Computed values

## MoSe₃ in Cmcm
rVV10 results
energy of formation: -0.03 eV per atom

## Au2Cu3 in R-3m
PBEsol results
energy of formation: 0.04 eV per atom

## S₃SeSnV in P3m1
r2SCAN+D3(BJ) results
energy of formation: -0.52 eV per atom

## AgLiNa₂O₂ in I4/mmm
MACE-MPA-0 (machine-learned potential) results
energy of formation: -1.16 eV per atom

## SnAsSe in Pnna
PET-OMat-S (machine-learned potential) results
remark: doubtful: it includes the strain energy of another functional's geometry
energy of formation: -0.17 eV per atom

## PRu₂SiSr in I4mm
PBEsol results
energy of formation: -0.83 eV per atom

## NO₃Sc₄ in Pm-3m
PBEsol results
energy of formation: -2.87 eV per atom

## CdSb₄Te₇ in P-3m1
r2SCAN+rVV10 results
energy of formation: -0.18 eV per atom

## Ti8Ir in I4/mmm
PBEsol results
energy of formation: -0.20 eV per atom

## GeTi in Cmmm
r2SCAN results
energy of formation: -0.49 eV per atom

## C₂CsCu in P4₂/mmc
BLYP+D3(BJ) results
energy of formation: 0.20 eV per atom

## PbCd2Se3 in P3m1
HSE06 results
energy of formation: -0.62 eV per atom

## Cd₇S₃Te₄ in R3m
PBEsol results
energy of formation: -0.43 eV per atom

## ordered Sr₀.₂₅Ca₀.₇₅Ag in P3m1
r2SCAN results
energy of formation: -0.17 eV per atom

## C₂Fe₂Y in I4/mmm
RPA@r2SCAN results
remark: doubtful: it includes the strain energy of another functional's geometry
energy of formation: -0.18 eV per atom

## Mg2HgBeTe4 in P3m1
HSE06 results
energy of formation: -0.63 eV per atom

## Ni9ZnIn2 in P4/mmm
PET-OMat-S (machine-learned potential) results
energy of formation: -0.06 eV per atom

## CrGa12 in Im-3
LDA results
remark: doubtful: it includes the strain energy of another functional's geometry
energy of formation: -0.01 eV per atom

## CScSeY in P6₃mc
PBEsol results
energy of formation: -1.21 eV per atom

## C6Al2Cl10N2Se4 in P-1
vdW-DF3-opt2 results
remark: doubtful: it includes the strain energy of another functional's geometry
energy of formation: -0.55 eV per atom

## LiP3O8 in C2/m
AM05 results
remark: doubtful: it relaxed to a cell whose proportions differ from the given one's by over 8%
energy of formation: -2.05 eV per atom

## AgF₆LuRb₂ in Fm-3m
HSE06 results
energy of formation: -3.07 eV per atom

## Ge₂Li₂Te₃ in C2/m
rVV10 results
remark: doubtful: it includes the strain energy of another functional's geometry
energy of formation: -0.38 eV per atom

## ordered In₀.₄Ga₀.₆As in Imm2
SG4 results
energy of formation: -0.21 eV per atom

## In3P2Sb in P31m
r2SCAN results
energy of formation: -0.28 eV per atom

## Hf₃Rh in Cmcm
PET-OMat-S (machine-learned potential) results
energy of formation: -0.37 eV per atom

## MgCeRu2P2 in P-3m1
r2SCAN+rVV10 results
energy of formation: -0.82 eV per atom

## Cu₂InMnSe₄ in I-42m
MS-PBEl results
remark: doubtful: it includes the strain energy of another functional's geometry
energy of formation: -0.37 eV per atom

## Ba₂GeMg₆Si₂ in Imm2
r2SCAN-L results
remark: doubtful: it includes the strain energy of another functional's geometry
energy of formation: -0.31 eV per atom

## Ni₇Rh in Fm-3m
PBEsol results
energy of formation: 0.03 eV per atom

## Al₂CNOSc in R-3m
PBEsol results
energy of formation: -1.68 eV per atom

## Nb2PtPd3 in Pmm2
PBEsol results
energy of formation: -0.54 eV per atom